r²SCAN predicts that Sr2AuAs (Fm-3m) (remark: without LO-TO splitting) has a highest optical phonon frequency at Γ of 127 1/cm.
r²SCAN gives intermetallic ScAuPtZn (No. 216) an electronic density of states near the Fermi level (within about 0.2 eV) of 0.416 states/eV per atom, an average Fermi velocity of 8.406 10⁵ m/s, a Drude plasma energy ħω_p averaged over directions of 6.963 eV and a ρ_0λ averaged over transport directions of 8.774 10⁻¹⁶ Ω m².
PBEsol+SOC predicts that BaIrSiO6 (No. 149) has an electronic density of states near the Fermi level (within about 0.2 eV) of 0.584 states/eV per atom, a largest atomic spin magnetic moment of 0.164 Bohr magnetons and a largest absolute orbital contribution to an atom's magnetic moment of 0.023 Bohr magnetons.
GGA-PBEsol predicts that CaSeO4 (No. 141) has a frequency of the lowest Γ-point optical mode (negative values denote imaginary frequencies) of 59.00 1/cm, an average ε_∞ of 3.051, a Tr(κ_L)/3 at 300 K of 4.970 W/m·K, a κ_L perpendicular to c at 300 K of 4.294 W/m·K, a lattice thermal conductivity in the c direction at 300 K of 6.324 W/m·K and a mean phonon thermal conductivity κ_ph at 300 K, excluding phonon-isotope scattering of 5.006 W/m·K.